Computed values

When the band of the umbrella of CH3 bonded to C (one mode per cell) at the reacting site after the step N-H* + Si(nPr)(OMe)3 → N-Si(nPr)(OMe)2* + MeOH on β-Si3N4(0001) with 6.0 NH2/nm² and 6.0 NH/nm² (1.5 nm² supercell) is calculated with rev-vdW-DF2 (remark: not checked against measurements; the product may have lower forms), the out-of-plane IR intensity per cell is 1.2 km/mol.
When the band of the wag of CH2 bonded to two C (mixed with the bend of CH bonded to two C and Ru; C-C stretch of CH bonded to two C and Ru; one mode per cell) at the reacting site after the step O-H* + Ru(EtCp)2 → O-Ru(EtCp)* + EtCpH on hydroxylated α-Al2O3(0001), with 15.3 bridging OH per nm² (1.4 nm² cell) is calculated with DFT (PBEsol) (remark: not checked against measurements; the product may have lower forms; rough, from few k-points), the in-plane IR intensity per cell (x + y) is 7.9 km/mol.
We ran ωB97M-V/C-PCM//B3LYP-D4 on aqueous H2O2 oxidation of Si–H in Si(SiH3)F2-H with NH3 present, a cluster model of Si (stepwise oxidation by 1 molar preassociated etchant with 3 added explicit waters) (remark: this method missed its lab check; the change with temperature is unreliable; probably too high, as this functional overestimates saddles with a long O-O bond) and found that its log10 k (Eyring, per bond, k in s⁻¹, 80 °C, 1 M preassociated etchant) is 1.9.
We ran HSE06 hybrid DFT on a S substitutional on O (S(O)) in polar orthorhombic hafnium dioxide in #29 (substitutional site 4a, first coordination shell 3 × Hf and 1 × O, average site-to-neighbour distance 2.21 Å) (remark: an unsure finite-size correction; the host's gap may be too narrow) and found that its (6+/2+) level relative to the valence band maximum is 1.44 eV and its (6+/2+) level's depth below the conduction band minimum is 4.66 eV.
When a C atom (bonded to H, C and S; one of 2 alike) of intact adsorbed thiophene on clean anatase TiO2(101) surface (adsorbate coverage of 0.86 per nm²) is calculated with PBEsol ΔSCF on r2SCAN+rVV10 geometries (remark: its lab check passed, but had no case like this), the binding energy Eb of the carbon 1s level with respect to the vacuum level of the surface without adsorbates (calibrated to one measured line) is 290.26 eV.
When GaSb (F-43m) with 6.25% of the Ga atoms replaced by Mg (1.1×10²¹ cm⁻³) (periodically repeated neutral impurity, at the pure host's r2SCAN+rVV10 lattice constants, SOC not included) is calculated with r2SCAN meta-GGA (remark: not checked against measurements), the E_VBM − EF is 0.355 eV and the conduction band edge energy measured from the Fermi level is 0.934 eV.
We ran BEEF-vdW on rev-vdW-DF2 geometries on an ordered monolayer of the sulfonic acid C10H5F17O3S (R-SO3H → RSO3* + ½ H2, R = 1H,1H,2H,2H-perfluorodecyl) on pristine RuAl(110) (2.28 × 10¹⁴ molecules/cm², 2 per cell) (remark: not checked against measurements; r2SCAN+rVV10's magnetism here may be an artefact) and found that its energy change per molecule on reaction of the gas with the uncoated surface (negative if energy is released) is -2.06 eV and its bare-substrate work function is 4.92 eV.
When Ti on Pd's site in Pd2Si in P-62m (the lowest of the inequivalent sites) is calculated with PBEsol on r2SCAN geometries (remark: not checked against measurements), the Ti impurity formation energy, referenced to bulk Ti and bulk Pd is 0.18 eV.